LiAgMn2Br6 (space group R3) was studied in r2SCAN+U+rVV10 shifted to the HSE06 gap, where its refractive index at long wavelengths equals 1.99, its electronic permittivity equals 3.95, its refractive index at 589 nm equals 2.04, its birefringence at long wavelengths equals 0.007, its birefringence at 589 nm equals 0.006 and its Abbe number equals 26. Within r2SCAN+rVV10 shifted to the HSE06 gap, Br3CsCu (space group C2221) is found to have a refractive index at long wavelengths of 2.38, an electronic permittivity of 5.64, a refractive index at 589 nm of 3.30, a birefringence at long wavelengths of 0.408, a birefringence at 589 nm of 0.379 and an onset of direct absorption at 1 per μm of 1.84 eV. Within r2SCAN+rVV10 shifted to the HSE06 gap, Sr4PBr5 (space group C2/m) is found to have a refractive index at long wavelengths of 1.92, an electronic permittivity of 3.67, a refractive index at 589 nm of 2.01, a birefringence at long wavelengths of 0.035, a birefringence at 589 nm of 0.064 and a Abbe number of 11. C4H14MgN2O10P2 (space group P21) was studied in r2SCAN+rVV10 shifted to the HSE06 gap, where its refractive index at long wavelengths equals 1.59, its electronic permittivity equals 2.53, its refractive index at 589 nm equals 1.60, its birefringence at long wavelengths equals 0.098, its birefringence at 589 nm equals 0.104 and its Abbe number equals 67. MoO33Ta12 (space group C2) was studied in r2SCAN shifted to the HSE06 gap, where its refractive index at long wavelengths equals 2.07, its electronic permittivity equals 4.30, its refractive index at 589 nm equals 2.13, its birefringence at long wavelengths equals 0.066, its birefringence at 589 nm equals 0.072 and its Abbe number equals 27. BeAsH (space group Pmc21) was studied in r2SCAN shifted to the HSE06 gap, where its refractive index at long wavelengths equals 2.68, its electronic permittivity equals 7.17, its refractive index at 589 nm equals 2.93, its birefringence at long wavelengths equals 0.375, its birefringence at 589 nm equals 0.431 and its onset of direct absorption at 1 per μm equals 2.18 eV. Within r2SCAN shifted to the HSE06 gap, B2F8Pb (space group C2/m) is found to have a refractive index at long wavelengths of 1.51, an electronic permittivity of 2.29, a refractive index at 589 nm of 1.52, a birefringence at long wavelengths of 0.011, a birefringence at 589 nm of 0.011 and a Abbe number of 75. La2S6Tl3Tm (space group C2/m) was studied in r2SCAN+rVV10 shifted to the HSE06 gap, where its refractive index at long wavelengths equals 2.55, its electronic permittivity equals 6.50, its refractive index at 589 nm equals 2.73, its birefringence at long wavelengths equals 0.034, its birefringence at 589 nm equals 0.044 and its onset of direct absorption at 1 per μm equals 3.23 eV.